First-principles data

With r²SCAN, we obtain for BaIrNiZn [R3m] a near-Fermi-level density of states (DOS, window half-width ≈ 0.2 eV) of 0.527 states/eV per atom, an average Fermi velocity of 3.923 10⁵ m/s, a direction-averaged ωp of 3.325 eV, an ab-plane unscreened plasma frequency of 3.792 eV, an unscreened plasma frequency along c of 2.096 eV and a bulk resistivity × MFP, directional mean of 18.49 10⁻¹⁶ Ω m². Calculations on AgCd2InS4 [I-42m] (-4.5% equibiaxial strain in (001)) with LDA yield a ΔE vs. the undeformed cell of 16.49 meV/atom and a mean in-plane stress (negative in compression) of -2.511 GPa. With HSE, we obtain for Ti2Rh2Co3Ni [Fmmm] a near-Fermi-level density of states (DOS, window half-width ≈ 0.2 eV) of 0.332 states/eV per atom. With MACE-MPA-0 (machine-learned potential), we obtain for Hf4PtZn [Cmmm] a lowest zone-center optical phonon frequency (negative if imaginary) of 40.79 cm⁻¹. Calculations on V3CrSe8 [P-3m1] with PBEsol+DMFT yield a maximum dynamically screened moment of a d shell in the paramagnetic state of 2.824 μB and a largest unscreened (instantaneous) d-shell local moment of 3.149 μB. Calculations on Nb2MoO8 [Cm] with HSE yield an E_f of -2.42 eV per atom. With HSE, we obtain for Sc2SeS [R-3m] (remark: doubtful: it includes the strain energy of another functional's geometry) an E_f of -1.92 eV per atom. With GGA-PBEsol, we obtain for MgCd2SeSTe [Cm] a lowest zone-center optical phonon frequency (negative if imaginary) of 43.60 cm⁻¹. Calculations on PdPtNi2GeSi [P4mm] with MACE-MPA-0 (machine-learned potential) yield an E_f of -0.53 eV per atom. With GGA-PBEsol, we obtain for CdZn3Se2Te2 [Pm] (-2.4% equibiaxial strain in (010)) (remark: without LO-TO splitting) a highest optical phonon frequency at Γ of 224 cm⁻¹. Calculations on VRuFe4 [F-43m] with TPSS (remark: doubtful) yield a magnetization M of 1.23 μ_B/atom. With GGA-PBEsol, we obtain for Au2SnSTe2 [P3m1] (at the lattice parameters of In2SnSTe2) (remark: doubtful: a control may not isolate what it is meant to, or may not be quite as described) a lowest zone-center optical phonon frequency (negative if imaginary) of -80.80 cm⁻¹. With GGA-PBEsol, we obtain for CaHg2Zn2S5 [R3m] (remark: doubtful) an average electronic part of the relative permittivity of 7.072 and a zero-frequency electronic refractive index (directional average) of 2.659. Calculations on wurtzite BeO [P6_3mc] ([1-100], [11-20] shear strain component = +6.75%) with PBE0-1/3 yield a calculated E_gap of 11.03 eV. When unstrained BeO (P63mc) is measured, the band gap is 10.6 eV. With GGA-PBEsol, we obtain for CaO2 [C2/c] (+3% uniaxial deformation along [010]) a static dielectric constant κ of 9.8. Calculations on GaAl3N3P [Cm] (+3% biaxial strain parallel to (010), zero out-of-plane strain) with PET-MAD-S 1.6 (machine-learned potential) (remark: without LO-TO splitting) yield a highest optical phonon frequency at Γ of 643 cm⁻¹.